{"compound": "Ga7P4Sb3", "space_group": "R3m", "method": "PET-OMat-S (machine-learned potential)", "remark": "without LO-TO splitting", "highest phonon wavenumber at q = 0 (without LO–TO splitting) [1/cm]": 346}